DFT results

compound	space group	functional	net magnetic moment μ [Bohr magnetons per atom]
monoclinic BiBr	C2/m, no. 12	PBE	0.00